| Crystal | Symmetry | System | Method | Result |
|---|---|---|---|---|
| FeCo2 | C2/m | (001) surface, 4.0 Å film | PBEsol+SOC | specific surface energy 2.6 J m-2 |
| Ag2GeS2Se | Cmc2_1 | (110) surface plane, 6.0 Å thick film | HSE12s | VBM depth below vacuum 6.5 eV |
| NiLaGeN | P4/nmm | - | MACE-MPA-0 (machine-learned potential) | shear modulus (VRH average) 43.36 GPa; VRH Young's modulus 112.7 GPa; elastic stiffness constant C11 143.4 GPa; elastic stiffness constant C12 50.53 GPa; elastic stiffness constant C13 79.27 GPa; elastic stiffness constant C33 143.2 GPa |
| Ruddlesden-Popper Sr2HfO4 | I4/mmm | - | r2SCAN meta-GGA | cell volume per atom 15 A^3/atom |
| Al5Ni2Co2Ru | Amm2 | - | HSE06 hybrid DFT | calculated band gap 0.0 eV |
| yttrium tetraboride | P4/mbm | substitutional lutetium impurity at the yttrium site, 1 out of 8 | MVS | electronic DOS in a window of about ±0.4 eV centered on the Fermi energy 0.108 states/eV per atom |
| RbLi2F3 | Immm | (100) surface, 9.6 Å film | HSE06 hybrid DFT | calculated band gap 7.5 eV |
| FeCr2 | Fmmm | (001) surface plane, 11.9 Å thick film | PBEsol+DMFT | calculated band gap 0.0 eV |